Computed values

Task: estimate the vdW-DF result for niobium-site tantalum in niobium sulfide (NbS2) (P63/mmc) (1/8 substitution) (remark: doubtful: the cells may differ in a second way, such as a distortion that only some of them made, so their differences needn't come from the stated change).
Answer: N(E) within ~0.4 eV of EF 0.660 states/eV per atom

Q: What does PBEsol give for SnGe2C (R3m)?
A: The N(E) within ~0.4 eV of EF is 0.084 states/eV per atom.

Q: What does PBE+D3(BJ) give for a neutral H interstitial in NbMo3S8 (P-6m2) (36-atom cell)?
A: The N(E) within ~0.4 eV of EF is 0.303 states/eV per atom.

Q: What does PBE give for Nb substituting for Ti (6-fold site) in Ti3C2Ge (P63/mmc) (1 in 24)?
A: The N(E) within ~0.4 eV of EF is 0.312 states/eV per atom.

Q: What does PBE+D3(BJ) give for MoReS4 (Pmma)?
A: The N(E) within ~0.4 eV of EF is 0.415 states/eV per atom.

Task: estimate the r2SCAN result for hafnium-site tungsten (3-fold site) in ε-Hf3N2 (1/21 substitution).
Answer: N(E) within ~0.4 eV of EF 0.287 states/eV per atom

Q: What does PBEsol give for W substituting for Ta (next to 3 Ag, 3 Cu and 6 Ta) in Ta2AgCu3 (P3m1) (25% W)?
A: The N(E) within ~0.4 eV of EF is 0.560 states/eV per atom.

Q: What does r2SCAN+D3(BJ) give for indium-site tin (3-fold site) in In2NAs (R3m) (with 12.5% tin)?
A: The N(E) within ~0.4 eV of EF is 0.190 states/eV per atom.

Task: estimate the r2SCAN result for iridium nickel silicide (IrNiSi2) (Pmn21).
Answer: N(E) within ~0.4 eV of EF 0.186 states/eV per atom

Q: What does LDA give for vanadium-site bismuth (site 2 of 2) in VSiC2 (P3m1) (with 12.5% bismuth)?
A: The N(E) within ~0.4 eV of EF is 0.389 states/eV per atom.

Q: What does PBEsol give for a neutral boron monovacancy (site 1 of 2) in titanium tantalum niobium boride (Ti2TaNbB8) (Pmmm) (24-atom supercell)?
A: The N(E) within ~0.4 eV of EF is 0.175 states/eV per atom.

Task: estimate the RPBE result for tantalum-site antimony (site 1 of 2) in TaSiC2 (P3m1) (1/8 substitution).
Answer: N(E) within ~0.4 eV of EF 0.305 states/eV per atom